Calculated properties

crystal & space group & theory & calculated energy gap [eV] \\
\hline
WReB & C2/m & r2SCAN & 0.0 \\